With r²SCAN, we obtain for YScCmSbO<sub>7</sub> (Imma, no. 74) a ΔH<sub>f</sub> of -3.16 eV atom⁻¹. Calculations on Cu<sub>3</sub>La (R-3m, no. 166) with r²SCAN yield a ΔH<sub>f</sub> of -0.14 eV atom⁻¹. Calculations on Ca<sub>5</sub>Ba (P-62m, no. 189) with r²SCAN yield a ΔH<sub>f</sub> of 0.00 eV atom⁻¹. With r²SCAN, we obtain for Ba3Pd2Sn7 (Cmmm) a ΔH<sub>f</sub> of -0.62 eV atom⁻¹. With r²SCAN, we obtain for In<sub>4</sub>IrNiSc<sub>2</sub> (Amm2, no. 38) a ΔH<sub>f</sub> of -0.50 eV atom⁻¹. Calculations on CaYbZn4 (Imm2) with r²SCAN yield a ΔH<sub>f</sub> of -0.35 eV atom⁻¹. With r²SCAN, we obtain for BiMgIO6 (P312) a ΔH<sub>f</sub> of -1.26 eV atom⁻¹. Calculations on TiV2Al (P4/mmm) with r²SCAN yield a ΔH<sub>f</sub> of -0.19 eV atom⁻¹. With r2SCAN+rVV10, we obtain for Bi<sub>4</sub>AuPt<sub>3</sub>Sr<sub>2</sub> (P-4m2, no. 115) a ΔH<sub>f</sub> of -0.57 eV atom⁻¹. With r²SCAN, we obtain for In<sub>4</sub>Sr (I4/mmm, no. 139) a ΔH<sub>f</sub> of -0.41 eV atom⁻¹. With r²SCAN, we obtain for CaIrSi3 (I4mm) a ΔH<sub>f</sub> of -0.67 eV atom⁻¹. Calculations on MoFr<sub>3</sub>H<sub>8</sub> (I-42m, no. 121) with r²SCAN yield a ΔH<sub>f</sub> of -0.21 eV atom⁻¹. Calculations on Fe<sub>5</sub>Ge<sub>2</sub> (C2/m, no. 12) with r²SCAN yield a ΔH<sub>f</sub> of -0.01 eV atom⁻¹. Calculations on PaLa<sub>2</sub>Rb<sub>2</sub>S<sub>6</sub> (C2/m, no. 12) with r2SCAN+rVV10 yield a ΔH<sub>f</sub> of -2.10 eV atom⁻¹. With r²SCAN, we obtain for MgNbRuIn (F-43m) a ΔH<sub>f</sub> of -0.18 eV atom⁻¹. With r²SCAN, we obtain for PtRhNi<sub>14</sub> (Amm2, no. 38) a ΔH<sub>f</sub> of 0.01 eV atom⁻¹. Calculations on Zr2RuZn3 (R-3m) with r²SCAN yield a ΔH<sub>f</sub> of -0.38 eV atom⁻¹. Calculations on C<sub>30</sub>H<sub>34</sub>O<sub>2</sub> (P-1, no. 2) with r2SCAN+rVV10 yield a ΔH<sub>f</sub> of -0.12 eV atom⁻¹. With r2SCAN+rVV10, we obtain for La<sub>6</sub>As<sub>2</sub>P<sub>3</sub>Te (C2/m, no. 12) a ΔH<sub>f</sub> of -1.86 eV atom⁻¹. Calculations on Al<sub>4</sub>NiLa (Pmma, no. 51) with r²SCAN yield a ΔH<sub>f</sub> of -0.51 eV atom⁻¹. With r2SCAN+rVV10, we obtain for Bi<sub>4</sub>Zn<sub>2</sub>Ba<sub>3</sub> (C2/m, no. 12) a ΔH<sub>f</sub> of -0.72 eV atom⁻¹. With r2SCAN+rVV10, we obtain for NH<sub>4</sub>AmHP<sub>3</sub>O<sub>10</sub> (P-1, no. 2) a ΔH<sub>f</sub> of -2.01 eV atom⁻¹. Calculations on Cr<sub>4</sub>Cu<sub>3</sub>AgO<sub>12</sub> (Im-3, no. 204) with r2SCAN+U yield a ΔH<sub>f</sub> of -1.50 eV atom⁻¹. Calculations on Y6SiTe3Se2 (C2/m) with r2SCAN+rVV10 yield a ΔH<sub>f</sub> of -1.70 eV atom⁻¹.